DFT results

Formula	Space group	Case	Theory	Remark	Result	measured
Cd4SSe3	Cm	As substituting for Se (site 2 of 3), 16.7% As	PBE+D3(BJ)	-	computed maximum bandgap in the neighbourhood of the Fermi energy 0.566 eV; computed highest occupied to lowest unoccupied eigenvalue gap 0.000 eV	-
ilmenite NaNbO3(10-11) surface	-	4.5-Å-thick slab	PBE	-	E_vac − E_CBM 2.6 eV	-
SnSi3C4	P3m1	(11-20) surface, 8.0 Å film	PBEsol	-	surface energy γ 2.2 J/m2	-
ordered W0.5Mo0.5Se0.5Te1.5	Imm2	-	SCAN	-	m_h* (harmonic average over directions) 0.558 m0	-
phase III KNO3	-	barium substitutional on potassium (Ba_K), 1 in every 7 substituted	r2SCAN	-	computed maximum bandgap in the neighbourhood of the Fermi energy 3.349 eV; computed highest occupied to lowest unoccupied eigenvalue gap 0.000 eV	-
orthorhombic WP2(010) surface	-	11.2-Å-thick slab	MACE-MPA-0 (machine-learned potential)	-	surface energy γ 1.2 J/m2	-
ordered Ge0.5Si0.5O2(110) surface	C222_1	5.1-Å-thick slab	optB88-vdW	-	E_vac − E_CBM 4.4 eV	-
O1-NiO2	P-3m1	two-dimensional structure, thickness 1 layer	PBE+D2	-	computed E_g^dir 1.391 eV	-
ordered Lu2Mg0.5Hg0.5S4	F-43m	-	PBE	doubtful: it includes the strain energy of another functional's geometry	ΔH_f -1.7 eV atom⁻¹	-
CoNiSi4(11-20) surface	R-3m	3.8-Å-thick slab	PBE	-	work function φ 4.6 eV	-
zincblende GaSb(110) surface	F-43m	4.3-Å-thick slab	HSE06	-	E_vac − E_CBM 3.7 eV	electron affinity = 4.06 eV (single crystal, (110) face, photoelectric threshold minus gap)
PtSn4	Ccce	-	r2SCAN	-	density of states N(E) averaged over approximately E_F ± 0.4 eV 0.315 states/eV per atom	-